Relaxed structures from a DFT study of Co substituting for Ni at the Σ9 (221)[1-10] symmetric tilt grain boundary in CsCl-type NiAl

They can include metastable forms and reference structures, such as a clean host or a free molecule. Learned potentials proposed many of the starting structures, and made any amorphous part.

A periodic cell (Al84CoNi83, net moment 0.6 μB), relaxed in r2SCAN with the first 21 atoms held:
168
Lattice="6.075 6.075 0 -6.075 6.075 0 0 0 27.7289" pbc="T T T"
Al -4.05 4.291 0.31
Al 0 4.291 0.31
Al 4.05 4.291 0.31
Ni 0 2.107 1.282
Ni -4.05 6.519 1.345
Ni 0 6.519 1.345
Ni 4.05 6.519 1.345
Ni -2.025 8.182 1.282
Ni 2.025 8.182 1.282
Ni -2.025 4.365 26.165
Ni 2.025 4.366 26.165
Ni 0 10.44 26.165
Ni -4.05 5.968 26.339
Ni 0 5.968 26.339
Ni 4.05 5.968 26.339
Al -2.025 2.268 27.45
Al 2.025 2.268 27.45
Al 0 8.343 27.45
Al 0 0.327 27.491
Al -2.025 6.402 27.491
Al 2.025 6.402 27.491
Al -2.025 5.584 2.284
Al 2.025 5.583 2.284
Al -0.001 11.658 2.284
Al -2.026 2.735 2.744
Al 2.024 2.735 2.745
Ni -4.052 4.202 2.74
Ni -0.003 4.202 2.74
Ni 4.048 4.202 2.74
Al -0.001 8.81 2.745
Ni -0.002 1.588 3.663
Ni -2.026 7.663 3.663
Ni 2.024 7.662 3.662
Al -4.051 6.26 4.009
Al -0.001 6.259 4.009
Al 4.049 6.259 4.009
Ni -2.027 4.809 4.535
Ni 2.023 4.808 4.535
Ni -0.001 10.884 4.535
Al -0.001 3.52 5.041
Al -2.026 9.595 5.041
Al 2.024 9.594 5.041
Ni -2.027 2.163 5.442
Ni 2.023 2.163 5.443
Ni -0.001 8.238 5.442
Al -0.001 0.802 5.958
Al -2.026 6.877 5.958
Al 2.024 6.876 5.958
Ni -4.051 5.54 6.413
Ni -0.001 5.54 6.415
Ni 4.05 5.54 6.415
Al -2.027 4.184 6.917
Al 2.023 4.185 6.917
Al -0.001 10.259 6.917
Ni -0.002 2.831 7.402
Ni -2.028 8.906 7.402
Ni 2.023 8.904 7.402
Al -4.052 7.569 7.845
Al -0.002 7.569 7.845
Al 4.048 7.569 7.845
Ni -0.001 0.137 8.367
Ni -2.028 6.212 8.367
Ni 2.023 6.213 8.369
Al -4.052 4.861 8.791
Al -0.003 4.863 8.793
Al 4.048 4.863 8.793
Ni -2.027 3.546 9.307
Ni 2.023 3.545 9.308
Ni -0.002 9.621 9.307
Al -0.002 2.128 9.78
Al -2.028 8.203 9.78
Al 2.022 8.204 9.782
Ni -4.053 6.844 10.167
Ni -0.003 6.849 10.168
Ni 4.047 6.849 10.168
Al -2.027 5.585 10.891
Al 2.022 5.587 10.886
Al -0.004 11.66 10.891
Ni -4.052 4.12 11.095
Ni 0.002 4.118 11.095
Ni 4.045 4.117 11.095
Al -2.029 2.813 11.647
Al -0.001 8.888 11.647
Al 2.022 2.806 11.654
Ni -0.008 1.715 12.296
Ni -2.022 7.79 12.295
Ni 2.022 7.794 12.312
Ni -4.053 6.192 12.478
Ni -0.011 6.18 12.482
Ni 4.056 6.181 12.481
Al -0.006 3.814 13.582
Al -2.045 5.769 13.649
Al 2.023 5.754 13.626
Al -2.025 9.889 13.582
Al 2.022 9.903 13.586
Al 0.014 11.844 13.649
Al -4.053 7.851 14.19
Al 0.002 7.864 14.17
Al 4.041 7.864 14.17
Ni -2.015 3.965 15.14
Ni 2.023 3.977 15.142
Ni -0.015 10.04 15.14
Co -4.053 5.638 15.234
Ni -0.003 5.639 15.212
Ni 4.048 5.639 15.212
Al 0.006 0.518 16.145
Al -2.036 6.593 16.145
Al 2.023 6.583 16.145
Al -0.007 3.359 16.615
Ni -4.051 7.982 16.614
Ni -0.001 7.959 16.601
Ni 4.049 7.958 16.601
Al -2.021 9.434 16.615
Al 2.023 9.433 16.585
Ni -2.042 4.512 17.509
Ni 2.024 4.498 17.518
Ni 0.015 10.587 17.509
Al -4.052 5.916 17.87
Al -0.005 5.908 17.869
Al 4.05 5.908 17.869
Ni -0.006 1.29 18.4
Ni -2.023 7.365 18.399
Ni 2.023 7.36 18.394
Al -2.03 2.578 18.897
Al 2.023 2.577 18.912
Al 0.002 8.653 18.898
Ni -0.007 3.932 19.299
Ni -2.02 10.007 19.299
Ni 2.024 10.007 19.306
Al -2.028 5.291 19.814
Al 2.023 5.287 19.815
Al -0.001 11.366 19.814
Ni -4.051 6.627 20.275
Ni -0.001 6.628 20.272
Ni 4.048 6.628 20.272
Al -0.003 1.909 20.778
Al -2.026 7.984 20.778
Al 2.023 7.982 20.775
Ni -2.027 3.261 21.262
Ni 2.023 3.259 21.273
Ni -0.002 9.336 21.262
Al -4.052 4.596 21.705
Al -0.003 4.596 21.703
Al 4.048 4.597 21.702
Ni -2.029 5.951 22.224
Ni 2.022 5.951 22.223
Ni -0.003 12.026 22.224
Al -4.052 7.301 22.655
Al -0.002 7.303 22.652
Al 4.048 7.303 22.652
Ni -0.002 2.543 23.168
Ni -2.027 8.618 23.168
Ni 2.023 8.618 23.166
Al -2.026 3.958 23.642
Al 2.023 3.96 23.645
Al -0.002 10.033 23.642
Ni -4.052 5.315 24.024
Ni -0.002 5.317 24.021
Ni 4.048 5.317 24.021
Al -0.001 0.499 24.746
Al -2.027 6.574 24.746
Al 2.023 6.575 24.745
Ni -4.052 8.041 24.961
Ni -0.003 8.041 24.959
Ni 4.048 8.041 24.959
Al -0.001 3.278 25.507
Al -2.026 9.353 25.507
Al 2.024 9.351 25.507

A periodic cell (Al84CoNi83, net moment 1.2 μB), relaxed in r2SCAN with the first 21 atoms held:
168
Lattice="6.075 6.075 0 -6.075 6.075 0 0 0 27.7289" pbc="T T T"
Al -4.05 4.291 0.31
Al 0 4.291 0.31
Al 4.05 4.291 0.31
Ni 0 2.107 1.282
Ni -4.05 6.519 1.345
Ni 0 6.519 1.345
Ni 4.05 6.519 1.345
Ni -2.025 8.182 1.282
Ni 2.025 8.182 1.282
Ni -2.025 4.365 26.165
Ni 2.025 4.366 26.165
Ni 0 10.44 26.165
Ni -4.05 5.968 26.339
Ni 0 5.968 26.339
Ni 4.05 5.968 26.339
Al -2.025 2.268 27.45
Al 2.025 2.268 27.45
Al 0 8.343 27.45
Al 0 0.327 27.491
Al -2.025 6.402 27.491
Al 2.025 6.402 27.491
Al -2.025 5.585 2.284
Al 2.025 5.585 2.284
Al 0 11.659 2.284
Al -2.026 2.736 2.743
Al 2.024 2.736 2.743
Ni -4.052 4.203 2.739
Ni -0.002 4.204 2.739
Ni 4.048 4.204 2.739
Al -0.001 8.811 2.743
Ni -0.001 1.59 3.661
Ni -2.026 7.665 3.661
Ni 2.024 7.665 3.661
Al -4.051 6.261 4.007
Al -0.001 6.261 4.007
Al 4.049 6.261 4.007
Ni -2.026 4.811 4.534
Ni 2.023 4.812 4.534
Ni -0.001 10.886 4.534
Al -0.001 3.523 5.039
Al -2.026 9.598 5.039
Al 2.024 9.598 5.039
Ni -2.026 2.166 5.439
Ni 2.023 2.166 5.439
Ni -0.001 8.242 5.439
Al -0.001 0.804 5.955
Al -2.026 6.88 5.955
Al 2.024 6.88 5.955
Ni -4.05 5.543 6.412
Ni 0 5.544 6.412
Ni 4.049 5.543 6.412
Al -2.026 4.188 6.913
Al 2.023 4.188 6.913
Al -0.001 10.263 6.915
Ni -0.002 2.833 7.398
Ni -2.028 8.909 7.4
Ni 2.024 8.909 7.4
Al -4.052 7.573 7.841
Al -0.002 7.575 7.839
Al 4.048 7.573 7.841
Ni -0.001 0.142 8.365
Ni -2.026 6.217 8.362
Ni 2.023 6.217 8.362
Al -4.052 4.866 8.789
Al -0.002 4.864 8.788
Al 4.048 4.866 8.789
Ni -2.027 3.551 9.303
Ni 2.024 3.551 9.303
Ni -0.001 9.626 9.306
Al -0.002 2.133 9.779
Al -2.027 8.209 9.779
Al 2.023 8.209 9.779
Ni -4.051 6.852 10.158
Ni -0.002 6.851 10.153
Ni 4.046 6.852 10.158
Al -2.027 5.593 10.883
Al 2.022 5.593 10.883
Al -0.002 11.669 10.883
Ni -4.052 4.125 11.095
Ni -0.001 4.125 11.092
Ni 4.05 4.125 11.095
Al -2.025 2.815 11.64
Al 2.021 2.815 11.64
Al -0.002 8.885 11.643
Ni -0.002 1.727 12.311
Ni -2.03 7.803 12.306
Ni 2.026 7.803 12.306
Ni -4.051 6.196 12.472
Ni -0.002 6.2 12.469
Ni 4.047 6.196 12.472
Al -0.002 3.828 13.58
Al -2.025 5.769 13.629
Al 2.021 5.769 13.629
Al -2.031 9.902 13.582
Al 2.027 9.902 13.582
Al -0.002 11.837 13.627
Al -4.057 7.88 14.169
Al -0.002 7.869 14.177
Al 4.051 7.88 14.169
Ni -2.027 3.987 15.144
Ni 2.023 3.987 15.145
Ni -0.002 5.642 15.216
Ni -4.044 5.653 15.208
Ni 4.04 5.654 15.208
Ni -0.002 10.057 15.158
Al -0.002 0.504 16.143
Al -2.014 6.607 16.147
Al 2.011 6.607 16.147
Al -0.001 3.359 16.607
Ni -4.057 7.965 16.599
Co -0.001 8 16.605
Ni 4.056 7.965 16.599
Al -2.032 9.433 16.611
Al 2.029 9.433 16.611
Ni -2.026 4.504 17.52
Ni 2.024 4.504 17.52
Ni 0 10.587 17.543
Al -4.045 5.908 17.869
Al -0.001 5.92 17.868
Al 4.042 5.908 17.869
Ni -0.001 1.26 18.396
Ni -2.029 7.355 18.407
Ni 2.027 7.354 18.408
Al -2.024 2.57 18.901
Al 2.021 2.571 18.901
Al -0.001 8.642 18.914
Ni 0 3.924 19.293
Ni -2.028 10.003 19.308
Ni 2.027 10.003 19.307
Al -2.022 5.284 19.82
Al 2.019 5.284 19.82
Al -0.001 11.361 19.83
Ni -4.042 6.623 20.271
Ni -0.001 6.623 20.29
Ni 4.041 6.623 20.271
Al -0.002 1.902 20.776
Al -2.027 7.98 20.783
Al 2.023 7.98 20.783
Ni -2.026 3.256 21.264
Ni 2.022 3.256 21.264
Ni -0.002 9.332 21.271
Al -4.05 4.593 21.708
Al -0.002 4.588 21.704
Al 4.046 4.593 21.708
Ni -2.025 5.949 22.228
Ni 2.02 5.949 22.229
Ni -0.003 12.024 22.23
Al -4.052 7.299 22.654
Al -0.002 7.3 22.661
Al 4.048 7.299 22.654
Ni -0.002 2.537 23.168
Ni -2.027 8.615 23.172
Ni 2.023 8.615 23.171
Al -2.026 3.954 23.644
Al 2.023 3.954 23.644
Al -0.002 10.031 23.646
Ni -4.049 5.311 24.025
Ni -0.002 5.309 24.024
Ni 4.045 5.311 24.025
Al -0.001 0.497 24.746
Al -2.025 6.572 24.747
Al 2.022 6.572 24.747
Ni -4.052 8.039 24.961
Ni -0.002 8.041 24.964
Ni 4.047 8.039 24.961
Al -0.001 3.274 25.509
Al -2.026 9.35 25.51
Al 2.025 9.349 25.51

A periodic cell (Al84CoNi83, net moment 1 μB), relaxed in r2SCAN with the first 21 atoms held:
168
Lattice="6.075 6.075 0 -6.075 6.075 0 0 0 27.7289" pbc="T T T"
Al -4.05 4.291 0.31
Al 0 4.291 0.31
Al 4.05 4.291 0.31
Ni 0 2.107 1.282
Ni -4.05 6.519 1.345
Ni 0 6.519 1.345
Ni 4.05 6.519 1.345
Ni -2.025 8.182 1.282
Ni 2.025 8.182 1.282
Ni -2.025 4.365 26.165
Ni 2.025 4.366 26.165
Ni 0 10.44 26.165
Ni -4.05 5.968 26.339
Ni 0 5.968 26.339
Ni 4.05 5.968 26.339
Al -2.025 2.268 27.45
Al 2.025 2.268 27.45
Al 0 8.343 27.45
Al 0 0.327 27.491
Al -2.025 6.402 27.491
Al 2.025 6.402 27.491
Al -2.025 5.59 2.285
Al 2.025 5.588 2.286
Al -0.001 11.665 2.285
Al -2.026 2.74 2.742
Al 2.024 2.739 2.744
Ni -4.052 4.207 2.737
Ni -0.002 4.206 2.741
Ni 4.048 4.206 2.741
Al -0.001 8.815 2.742
Ni -0.002 1.596 3.665
Ni -2.025 7.672 3.665
Ni 2.024 7.67 3.661
Al -4.051 6.267 4.007
Al -0.001 6.266 4.01
Al 4.049 6.266 4.01
Ni -2.025 4.817 4.534
Ni 2.023 4.818 4.54
Ni -0.003 10.892 4.534
Al 0 3.529 5.044
Al -2.027 9.604 5.044
Al 2.024 9.604 5.037
Ni -2.027 2.174 5.441
Ni 2.023 2.17 5.446
Ni -0.002 8.249 5.441
Al -0.002 0.811 5.96
Al -2.025 6.886 5.96
Al 2.024 6.887 5.955
Ni -4.051 5.548 6.405
Ni 0.001 5.551 6.418
Ni 4.047 5.551 6.419
Al -2.025 4.198 6.915
Al 2.023 4.193 6.921
Al -0.004 10.273 6.915
Ni -0.001 2.842 7.406
Ni -2.028 8.917 7.406
Ni 2.023 8.919 7.392
Al -4.052 7.575 7.846
Al -0.001 7.584 7.845
Al 4.047 7.584 7.845
Ni -0.015 0.151 8.374
Ni -2.014 6.225 8.374
Ni 2.023 6.229 8.357
Al -4.052 4.876 8.781
Al 0.005 4.879 8.8
Al 4.04 4.879 8.801
Ni -2.019 3.565 9.303
Ni 2.023 3.552 9.314
Ni -0.01 9.64 9.303
Al -0.002 2.139 9.783
Al -2.028 8.214 9.782
Al 2.022 8.233 9.766
Ni -4.053 6.848 10.165
Ni 0.015 6.881 10.179
Ni 4.03 6.883 10.18
Al -2.017 5.6 10.881
Al 2.023 5.585 10.879
Al -0.013 11.674 10.881
Ni -4.052 4.149 11.089
Ni 0 4.119 11.102
Ni 4.048 4.118 11.102
Al -2.032 2.836 11.652
Al 2.023 2.808 11.653
Al 0.003 8.909 11.652
Co 2.024 7.751 12.218
Ni -0.01 1.717 12.302
Ni -2.02 7.792 12.303
Ni -4.052 6.198 12.477
Ni -0.007 6.178 12.481
Ni 4.054 6.177 12.481
Al -0.003 3.81 13.591
Al -2.031 5.752 13.628
Al 2.023 5.757 13.633
Al -2.026 9.885 13.591
Al 2.023 9.862 13.567
Al 0.002 11.827 13.628
Al -4.053 7.866 14.179
Al 0.01 7.869 14.166
Al 4.034 7.869 14.166
Ni -2.028 3.975 15.149
Ni 2.023 3.976 15.148
Ni 0 10.05 15.149
Ni -4.052 5.629 15.2
Ni -0.003 5.641 15.209
Ni 4.049 5.641 15.209
Al 0.001 0.497 16.147
Al -2.029 6.572 16.147
Al 2.023 6.574 16.15
Al -0.001 3.347 16.611
Ni -4.05 7.952 16.603
Ni -0.002 7.953 16.601
Ni 4.051 7.953 16.601
Al -2.026 9.422 16.61
Al 2.024 9.42 16.611
Ni -2.026 4.493 17.525
Ni 2.025 4.494 17.526
Ni 0 10.568 17.525
Al -4.051 5.897 17.873
Al -0.002 5.897 17.872
Al 4.049 5.897 17.872
Ni -0.002 1.274 18.397
Ni -2.026 7.349 18.397
Ni 2.023 7.347 18.4
Al -2.026 2.561 18.903
Al 2.024 2.562 18.904
Al -0.001 8.636 18.903
Ni -0.001 3.919 19.305
Ni -2.025 9.994 19.305
Ni 2.025 9.993 19.305
Al -2.026 5.28 19.82
Al 2.024 5.279 19.82
Al -0.001 11.355 19.82
Ni -4.051 6.617 20.277
Ni -0.001 6.616 20.277
Ni 4.049 6.616 20.278
Al -0.002 1.897 20.779
Al -2.026 7.972 20.779
Al 2.024 7.972 20.78
Ni -2.026 3.251 21.264
Ni 2.023 3.25 21.266
Ni -0.002 9.326 21.264
Al -4.052 4.587 21.706
Al -0.002 4.587 21.706
Al 4.048 4.587 21.706
Ni -2.027 5.944 22.228
Ni 2.022 5.944 22.228
Ni -0.003 12.019 22.228
Al -4.052 7.294 22.656
Al -0.002 7.295 22.656
Al 4.048 7.295 22.656
Ni -0.002 2.536 23.169
Ni -2.027 8.611 23.169
Ni 2.023 8.611 23.169
Al -2.026 3.952 23.644
Al 2.024 3.952 23.644
Al -0.001 10.027 23.644
Ni -4.052 5.308 24.024
Ni -0.002 5.308 24.024
Ni 4.048 5.308 24.024
Al -0.001 0.495 24.746
Al -2.026 6.57 24.746
Al 2.024 6.57 24.746
Ni -4.052 8.038 24.961
Ni -0.003 8.038 24.962
Ni 4.048 8.038 24.962
Al 0 3.272 25.51
Al -2.026 9.347 25.51
Al 2.024 9.347 25.51

A periodic cell (Al84CoNi83, net moment 1.5 μB), relaxed in r2SCAN with the first 21 atoms held:
168
Lattice="6.075 6.075 0 -6.075 6.075 0 0 0 27.7289" pbc="T T T"
Al -4.05 4.291 0.31
Al 0 4.291 0.31
Al 4.05 4.291 0.31
Ni 0 2.107 1.282
Ni -4.05 6.519 1.345
Ni 0 6.519 1.345
Ni 4.05 6.519 1.345
Ni -2.025 8.182 1.282
Ni 2.025 8.182 1.282
Ni -2.025 4.365 26.165
Ni 2.025 4.366 26.165
Ni 0 10.44 26.165
Ni -4.05 5.968 26.339
Ni 0 5.968 26.339
Ni 4.05 5.968 26.339
Al -2.025 2.268 27.45
Al 2.025 2.268 27.45
Al 0 8.343 27.45
Al 0 0.327 27.491
Al -2.025 6.402 27.491
Al 2.025 6.402 27.491
Al -2.025 5.588 2.284
Al 2.025 5.586 2.285
Al -0.001 11.663 2.284
Al -2.027 2.738 2.741
Al 2.024 2.738 2.744
Ni -4.052 4.206 2.737
Ni -0.003 4.205 2.74
Ni 4.048 4.205 2.74
Al 0 8.813 2.741
Ni -0.004 1.595 3.662
Ni -2.023 7.67 3.662
Ni 2.024 7.667 3.662
Al -4.051 6.266 4.005
Al 0 6.264 4.008
Al 4.049 6.264 4.008
Ni -2.026 4.816 4.534
Ni 2.023 4.816 4.537
Ni -0.002 10.891 4.534
Al 0 3.527 5.042
Al -2.026 9.603 5.042
Al 2.024 9.603 5.036
Ni -2.028 2.172 5.438
Ni 2.024 2.171 5.439
Ni 0 8.247 5.438
Al -0.002 0.811 5.954
Al -2.024 6.886 5.954
Al 2.024 6.883 5.957
Ni -4.051 5.549 6.407
Ni 0 5.549 6.416
Ni 4.049 5.549 6.417
Al -2.026 4.194 6.913
Al 2.024 4.192 6.92
Al -0.002 10.269 6.913
Ni -0.008 2.84 7.407
Ni -2.021 8.914 7.406
Ni 2.023 8.915 7.39
Al -4.052 7.58 7.835
Al 0.002 7.58 7.842
Al 4.044 7.58 7.842
Ni -0.006 0.15 8.358
Ni -2.022 6.224 8.358
Ni 2.023 6.224 8.372
Al -4.052 4.867 8.778
Al 0.002 4.872 8.795
Al 4.043 4.872 8.795
Ni 2.023 3.539 9.313
Ni -2.024 3.558 9.303
Ni -0.005 9.633 9.303
Al -0.007 2.139 9.782
Al -2.023 8.214 9.782
Al 2.022 8.235 9.788
Ni -4.052 6.853 10.141
Ni 0.005 6.866 10.161
Ni 4.039 6.866 10.161
Al -2.006 5.606 10.871
Al 2.022 5.597 10.887
Al -0.024 11.681 10.871
Ni 0.006 4.125 11.102
Ni 4.041 4.125 11.101
Co -4.052 4.194 11.117
Al -2.033 2.831 11.648
Al 2.022 2.807 11.65
Al 0.003 8.905 11.647
Ni -0.008 1.727 12.312
Ni -2.023 7.802 12.312
Ni 2.022 7.802 12.299
Ni -4.052 6.195 12.463
Ni -0.001 6.198 12.475
Ni 4.046 6.198 12.475
Al 0.003 3.822 13.589
Al -2.03 5.749 13.619
Al 2.022 5.766 13.631
Al -2.034 9.897 13.589
Al 2.022 9.881 13.602
Al 0 11.824 13.619
Al -4.053 7.874 14.177
Al -0.013 7.873 14.174
Al 4.057 7.873 14.174
Ni -2.026 3.981 15.155
Ni 2.022 3.986 15.153
Ni -4.052 5.644 15.206
Ni -0.005 5.646 15.21
Ni 4.049 5.646 15.21
Ni -0.005 10.056 15.155
Al -0.001 0.501 16.146
Al -2.029 6.576 16.146
Al 2.023 6.574 16.152
Al 0 3.35 16.614
Ni -4.051 7.958 16.605
Ni -0.001 7.957 16.604
Ni 4.049 7.957 16.604
Al -2.029 9.425 16.614
Al 2.023 9.425 16.614
Ni -2.026 4.497 17.529
Ni 2.024 4.496 17.534
Ni -0.001 10.572 17.529
Al -4.052 5.9 17.873
Al -0.003 5.9 17.874
Al 4.049 5.9 17.874
Ni -0.001 1.274 18.4
Ni -2.028 7.349 18.4
Ni 2.023 7.349 18.401
Al -2.026 2.564 18.905
Al 2.023 2.563 18.907
Al -0.002 8.639 18.905
Ni 0 3.921 19.308
Ni -2.026 9.996 19.308
Ni 2.024 9.995 19.307
Al -2.027 5.281 19.822
Al 2.023 5.282 19.824
Al -0.001 11.356 19.822
Ni -4.051 6.617 20.28
Ni -0.002 6.619 20.279
Ni 4.049 6.619 20.278
Al -0.002 1.898 20.781
Al -2.027 7.973 20.781
Al 2.023 7.974 20.781
Ni -2.026 3.252 21.266
Ni 2.023 3.252 21.267
Ni -0.003 9.327 21.266
Al -4.052 4.587 21.708
Al -0.002 4.589 21.708
Al 4.048 4.589 21.708
Ni -2.028 5.945 22.229
Ni 2.022 5.946 22.23
Ni -0.003 12.02 22.229
Al -4.052 7.295 22.658
Al -0.002 7.296 22.657
Al 4.048 7.296 22.657
Ni -0.002 2.536 23.171
Ni -2.027 8.611 23.171
Ni 2.023 8.611 23.171
Al -2.026 3.952 23.645
Al 2.023 3.953 23.645
Al -0.002 10.027 23.645
Ni -4.052 5.307 24.026
Ni -0.002 5.308 24.026
Ni 4.048 5.309 24.025
Al -0.001 0.495 24.747
Al -2.027 6.57 24.747
Al 2.023 6.57 24.747
Ni -4.053 8.038 24.963
Ni -0.003 8.038 24.962
Ni 4.048 8.038 24.962
Al -0.001 3.273 25.511
Al -2.026 9.347 25.511
Al 2.024 9.347 25.511

A periodic cell (Al84CoNi83, net moment 1.5 μB), relaxed in r2SCAN with the first 21 atoms held:
168
Lattice="6.075 6.075 0 -6.075 6.075 0 0 0 27.7289" pbc="T T T"
Al -4.05 4.291 0.31
Al 0 4.291 0.31
Al 4.05 4.291 0.31
Ni 0 2.107 1.282
Ni -4.05 6.519 1.345
Ni 0 6.519 1.345
Ni 4.05 6.519 1.345
Ni -2.025 8.182 1.282
Ni 2.025 8.182 1.282
Ni -2.025 4.365 26.165
Ni 2.025 4.366 26.165
Ni 0 10.44 26.165
Ni -4.05 5.968 26.339
Ni 0 5.968 26.339
Ni 4.05 5.968 26.339
Al -2.025 2.268 27.45
Al 2.025 2.268 27.45
Al 0 8.343 27.45
Al 0 0.327 27.491
Al -2.025 6.402 27.491
Al 2.025 6.402 27.491
Al -2.025 5.585 2.283
Al 2.025 5.585 2.283
Al 0 11.66 2.283
Al -2.026 2.737 2.742
Al 2.024 2.737 2.742
Ni -4.052 4.204 2.738
Ni -0.002 4.204 2.738
Ni 4.048 4.204 2.739
Al -0.001 8.811 2.742
Ni -0.001 1.59 3.66
Ni -2.026 7.666 3.66
Ni 2.024 7.666 3.66
Al -4.05 6.262 4.006
Al -0.001 6.262 4.006
Al 4.049 6.262 4.006
Ni -2.027 4.812 4.534
Ni 2.023 4.812 4.533
Ni -0.002 10.889 4.535
Al -0.001 3.524 5.037
Al -2.025 9.599 5.039
Al 2.023 9.598 5.039
Ni -2.026 2.168 5.436
Ni 2.023 2.169 5.436
Ni -0.001 8.242 5.437
Al -0.001 0.807 5.954
Al -2.027 6.881 5.952
Al 2.025 6.88 5.952
Ni -4.053 5.544 6.412
Ni -0.001 5.543 6.412
Ni 4.051 5.544 6.413
Al -2.029 4.188 6.913
Al 2.026 4.188 6.913
Al -0.002 10.264 6.915
Ni -0.002 2.837 7.395
Ni -2.025 8.908 7.399
Ni 2.02 8.908 7.399
Al -4.053 7.576 7.839
Al -0.002 7.574 7.834
Al 4.049 7.576 7.839
Ni -0.002 0.145 8.362
Ni -2.028 6.217 8.357
Ni 2.025 6.217 8.357
Al -4.054 4.866 8.789
Al -0.002 4.866 8.786
Al 4.05 4.865 8.789
Ni -2.026 3.554 9.304
Ni 2.022 3.554 9.304
Ni -0.002 9.619 9.305
Al -0.003 2.143 9.78
Al -2.03 8.208 9.777
Al 2.024 8.208 9.777
Ni -4.059 6.856 10.154
Ni -0.002 6.85 10.153
Ni 4.053 6.857 10.154
Al -2.049 5.594 10.877
Al 2.043 5.594 10.877
Al -0.003 11.669 10.88
Ni -4.058 4.121 11.094
Ni 4.054 4.121 11.095
Ni -0.002 4.156 11.104
Al -2.029 2.815 11.64
Al 2.023 2.815 11.64
Al -0.003 8.887 11.648
Ni -0.003 1.734 12.31
Ni -2.021 7.794 12.302
Ni 2.014 7.794 12.302
Co -0.003 6.141 12.477
Ni -4.058 6.201 12.468
Ni 4.053 6.201 12.467
Al -0.003 3.818 13.599
Al -2.043 5.766 13.639
Al 2.038 5.766 13.639
Al -2.023 9.894 13.583
Al 2.017 9.894 13.583
Al -0.003 11.838 13.628
Al -4.06 7.877 14.173
Al -0.003 7.868 14.176
Al 4.052 7.877 14.172
Ni -2.036 3.981 15.155
Ni 2.03 3.981 15.155
Ni -4.054 5.647 15.205
Ni -0.003 5.638 15.221
Ni 4.048 5.647 15.205
Ni -0.003 10.058 15.151
Al -0.002 0.504 16.149
Al -2.028 6.581 16.154
Al 2.023 6.58 16.154
Al -0.002 3.351 16.617
Ni -4.052 7.959 16.605
Ni -0.001 7.962 16.606
Ni 4.049 7.959 16.605
Al -2.026 9.429 16.616
Al 2.022 9.429 16.615
Ni -2.023 4.501 17.529
Ni 2.02 4.501 17.529
Ni -0.001 10.576 17.53
Al -4.052 5.903 17.875
Al -0.002 5.905 17.881
Al 4.047 5.903 17.875
Ni -0.002 1.277 18.401
Ni -2.028 7.356 18.402
Ni 2.023 7.356 18.402
Al -2.026 2.568 18.906
Al 2.022 2.568 18.906
Al -0.002 8.644 18.907
Ni -0.001 3.923 19.311
Ni -2.028 9.999 19.307
Ni 2.026 9.999 19.307
Al -2.026 5.285 19.823
Al 2.023 5.285 19.823
Al -0.002 11.358 19.823
Ni -4.052 6.621 20.279
Ni -0.001 6.622 20.282
Ni 4.049 6.621 20.279
Al -0.002 1.901 20.782
Al -2.027 7.977 20.782
Al 2.023 7.977 20.782
Ni -2.027 3.255 21.267
Ni 2.022 3.255 21.267
Ni -0.002 9.329 21.269
Al -4.052 4.591 21.708
Al -0.002 4.591 21.709
Al 4.047 4.591 21.708
Ni -2.028 5.948 22.23
Ni 2.022 5.948 22.23
Ni -0.003 12.022 22.23
Al -4.052 7.298 22.657
Al -0.002 7.298 22.658
Al 4.048 7.298 22.657
Ni -0.002 2.538 23.171
Ni -2.028 8.614 23.171
Ni 2.023 8.614 23.171
Al -2.026 3.954 23.645
Al 2.023 3.954 23.645
Al -0.002 10.029 23.646
Ni -4.052 5.31 24.025
Ni -0.002 5.31 24.026
Ni 4.048 5.31 24.025
Al -0.002 0.497 24.747
Al -2.027 6.572 24.747
Al 2.023 6.572 24.747
Ni -4.052 8.039 24.963
Ni -0.003 8.039 24.963
Ni 4.047 8.039 24.962
Al -0.001 3.273 25.511
Al -2.026 9.349 25.511
Al 2.024 9.349 25.511
